With r2SCAN+rVV10, we obtain for caesium tetraiodomercurate [P21/m, #11] a K0 of 11 GPa.

With DFT-r2SCAN, we obtain for magnesium tetraboride [Pnma, #62] a K0 of 165 GPa.

Calculations on Nb2VB6 [P6/mmm, #191] with r2SCAN+rVV10 yield a K0 of 298 GPa.

With DFT-r2SCAN, we obtain for MgNi4Zn8 [I4/mmm] a K0 of 118 GPa.